Calculated properties

compound, space group, system, functional, remark, result
4H-SiC, P6₃mc, "defect pair of vanadium on the Si site and S on the C site, most favourable atomic arrangement for each defect charge", HSE06 hybrid DFT, not checked against measurements, "ΔE_f (q = 0) at a hydrostatic volume change ΔV/V_0 = -1.5% 314 meV; ΔE_f (q = 0) at a hydrostatic volume change ΔV/V_0 = +1.5% -309 meV; change in defect formation energy at -2% biaxial strain in the (001) plane for charge state 0 1018 meV; change in defect formation energy at +2% biaxial strain in the (001) plane for charge state 0 -1013 meV; E_form(ε = -1%) − E_form(ε = 0), uniaxial σ ∥ [100], q = 0, lowest-energy orientation 193 meV; E_form(ε = +1%) − E_form(ε = 0), uniaxial σ ∥ [100], q = 0, lowest-energy orientation -212 meV"
β-Ga2O3, C2/m, "Be on Ga's site next to Zn on Ga's site, in its lowest form at each charge", HSE06 hybrid DFT, the supercell may bias an open shell's anisotropy; not checked against measurements, "ΔE_form at ε_vol = -1.5% (hydrostatic), q = -1, E_F at VBM -57 meV; ΔE_form at ε_vol = +1.5% (hydrostatic), q = -1, E_F at VBM 49 meV; change in defect formation energy at -2% biaxial strain in the (001) plane for charge state -1, with the Fermi level at the VBM -136 meV; change in defect formation energy at +2% biaxial strain in the (001) plane for charge state -1, with the Fermi level at the VBM 3 meV; ΔE^f (q = -1, E_F = E_v, σ ∥ [100], ε = -1%) -1 meV; ΔE^f (q = -1, E_F = E_v, σ ∥ [100], ε = +1%) -2 meV"
α-Al₂O₃, R3̄c, "defect pair of an interstitial H atom and Zr on the Al site (Hᵢ–Zr_{Al}), most favourable atomic arrangement for each defect charge", HSE06 hybrid DFT, not checked against measurements, "ΔE_f (q = 0) at a hydrostatic volume change ΔV/V_0 = -1.5% 322 meV; ΔE_f (q = 0) at a hydrostatic volume change ΔV/V_0 = +1.5% -311 meV; change in defect formation energy at -2% biaxial strain in the (001) plane for charge state 0 887 meV; change in defect formation energy at +2% biaxial strain in the (001) plane for charge state 0 -847 meV; E_form(ε = -1%) − E_form(ε = 0), uniaxial σ ∥ [100], q = 0, lowest-energy orientation 152 meV; E_form(ε = +1%) − E_form(ε = 0), uniaxial σ ∥ [100], q = 0, lowest-energy orientation -152 meV"
α-quartz SiO₂, P3₂21, "defect pair of an interstitial Na atom and Mg on the Si site (Naᵢ–Mg_{Si}), most favourable atomic arrangement for each defect charge", HSE06 hybrid DFT, not checked against measurements, "ΔE_form at ε_vol = -1.5% (hydrostatic), q = -1, E_F at VBM 107 meV; ΔE_form at ε_vol = +1.5% (hydrostatic), q = -1, E_F at VBM -104 meV; change in defect formation energy at +2% biaxial strain in the (001) plane for charge state -1, with the Fermi level at the VBM -347 meV; change in defect formation energy at -1% strain under uniaxial stress along [100] for charge state -1, most favorable orientation, Fermi level at the VBM 45 meV; change in defect formation energy at +1% strain under uniaxial stress along [100] for charge state -1, most favorable orientation, Fermi level at the VBM -145 meV"
rutile GeO₂, -, "defect pair of a Ge vacancy defect and Sb on the Ge site (VGe–SbGe), most favourable atomic arrangement for each defect charge", HSE06 hybrid DFT, not checked against measurements, "ΔE_form at ε_vol = -1.5% (hydrostatic), q = -3, E_F at VBM 314 meV; ΔE_form at ε_vol = +1.5% (hydrostatic), q = -3, E_F at VBM -317 meV; change in defect formation energy at -2% biaxial strain in the (001) plane for charge state -3, with the Fermi level at the VBM 741 meV; change in defect formation energy at +2% biaxial strain in the (001) plane for charge state -3, with the Fermi level at the VBM -702 meV; change in defect formation energy at -1% strain under uniaxial stress along [100] for charge state -3, most favorable orientation, Fermi level at the VBM 116 meV; change in defect formation energy at +1% strain under uniaxial stress along [100] for charge state -3, most favorable orientation, Fermi level at the VBM -85 meV"
wurtzite AlN, -, "defect pair of Y on the Al site and Li on the Al site (YAl–LiAl), most favourable atomic arrangement for each defect charge", HSE06 hybrid DFT, not checked against measurements, "ΔE_form at ε_vol = -1.5% (hydrostatic), q = -2, E_F at VBM 309 meV; ΔE_form at ε_vol = +1.5% (hydrostatic), q = -2, E_F at VBM -314 meV; change in defect formation energy at -2% biaxial strain in the (001) plane for charge state -2, with the Fermi level at the VBM 1232 meV; change in defect formation energy at +2% biaxial strain in the (001) plane for charge state -2, with the Fermi level at the VBM -1322 meV; change in defect formation energy at -1% strain under uniaxial stress along [100] for charge state -2, most favorable orientation, Fermi level at the VBM 224 meV; change in defect formation energy at +1% strain under uniaxial stress along [100] for charge state -2, most favorable orientation, Fermi level at the VBM -249 meV"
cubic InP, F4̄3m, "Ta on the In site (TaIn), most favourable atomic arrangement for each defect charge", HSE06 hybrid DFT, -, "ΔE_form at ε_vol = -1.5% (hydrostatic), q = +1, E_F at VBM -19 meV; ΔE_form at ε_vol = +1.5% (hydrostatic), q = +1, E_F at VBM 19 meV; ΔE_f at -2% biaxial strain in the (001) plane, lowest-energy defect orientation, q = +1, E_F = E_VBM 10 meV; ΔE_f at +2% biaxial strain in the (001) plane, lowest-energy defect orientation, q = +1, E_F = E_VBM 119 meV; change in defect formation energy at -1% strain under uniaxial stress along [110] for charge state +1, most favorable orientation, Fermi level at the VBM 36 meV; change in defect formation energy at +1% strain under uniaxial stress along [110] for charge state +1, most favorable orientation, Fermi level at the VBM 32 meV"
cassiterite (SnO₂), -, "S on the O site (SO), most favourable atomic arrangement for each defect charge", HSE06 hybrid DFT, not checked against measurements, "ΔE_f (q = 0) at a hydrostatic volume change ΔV/V_0 = -1.5% 253 meV; ΔE_f (q = 0) at a hydrostatic volume change ΔV/V_0 = +1.5% -247 meV; change in defect formation energy at -2% biaxial strain in the (001) plane for charge state 0 421 meV; change in defect formation energy at +2% biaxial strain in the (001) plane for charge state 0 -397 meV; E_form(ε = -1%) − E_form(ε = 0), uniaxial σ ∥ [100], q = 0, lowest-energy orientation 20 meV; E_form(ε = +1%) − E_form(ε = 0), uniaxial σ ∥ [100], q = 0, lowest-energy orientation -66 meV"
ordered Hf₀.₅Zr₀.₅O₂, Pc, "defect pair of Ta on the Hf site and Mg on the Hf site (TaHf–MgHf), ordered alloy, lowest-energy configuration for each charge state", HSE06 hybrid DFT, the supercell may bias an open shell's anisotropy; not checked against measurements, "ΔE_f (q = 0) at a hydrostatic volume change ΔV/V_0 = -1.5% -52 meV; ΔE_f (q = 0) at a hydrostatic volume change ΔV/V_0 = +1.5% 34 meV; change in defect formation energy at -2% biaxial strain in the (001) plane for charge state 0 -215 meV; change in defect formation energy at +2% biaxial strain in the (001) plane for charge state 0 64 meV; change in defect formation energy at -1% strain under uniaxial stress along [100], charge state 0 -21 meV; change in defect formation energy at +1% strain under uniaxial stress along [100], charge state 0 4 meV"
β-Si₃N₄, -, "defect pair of Mg on the Si site and Mg on the Si site (MgSi–MgSi), most favourable atomic arrangement for each defect charge", HSE06 hybrid DFT, the pair may not be bound; the supercell may bias an open shell's anisotropy; not checked against measurements, "ΔE_form at ε_vol = -1.5% (hydrostatic), q = -3, E_F at VBM 486 meV; ΔE_form at ε_vol = +1.5% (hydrostatic), q = -3, E_F at VBM -490 meV; change in defect formation energy at -2% biaxial strain in the (001) plane for charge state -3, with the Fermi level at the VBM 820 meV; change in defect formation energy at +2% biaxial strain in the (001) plane for charge state -3, with the Fermi level at the VBM -970 meV; change in defect formation energy at -1% strain under uniaxial stress along [100] for charge state -3, most favorable orientation, Fermi level at the VBM 74 meV; change in defect formation energy at +1% strain under uniaxial stress along [100] for charge state -3, most favorable orientation, Fermi level at the VBM -211 meV"
monoclinic ZrO₂, -, "defect pair of Ta on the Zr site and Ge on the Zr site (TaZr–GeZr), most favourable atomic arrangement for each defect charge", HSE06 hybrid DFT, not checked against measurements, "ΔE_form at ε_vol = -1.5% (hydrostatic), q = -1, E_F at VBM 72 meV; ΔE_form at ε_vol = +1.5% (hydrostatic), q = -1, E_F at VBM -56 meV; change in defect formation energy at -2% biaxial strain in the (001) plane for charge state -1, with the Fermi level at the VBM 168 meV; change in defect formation energy at +2% biaxial strain in the (001) plane for charge state -1, with the Fermi level at the VBM -213 meV; ΔE^f (q = -1, E_F = E_v, σ ∥ [100], ε = -1%) 62 meV; ΔE^f (q = -1, E_F = E_v, σ ∥ [100], ε = +1%) -65 meV"